DFT results

compound, space group, case, functional, remark, result
IrO2, P42/mnm, "K migration by the vacancy mechanism, on Ir's site, paired with a vacancy of Ir", r2SCAN meta-GGA, a structure wasn't relaxed in its final electronic state, Bader charge of K in the lowest-energy configuration 0.83 e; μ(K) in the lowest-energy state 0.02 μB; ground-state relaxation volume 6.2 Å^3; minimum K-O distance in the ground state 2.24 angstrom
vanadium(III) nitride, "P-6m2, No. 187", K-for-vanadium substitution, r2SCAN meta-GGA, a structure wasn't relaxed in its final electronic state, QTAIM atomic charge q(K) 0.56 e; μ(K) 0.04 μB; relaxation volume 11.6 Å^3; closest K-N contact 2.26 angstrom; closest K-V contact 2.66 angstrom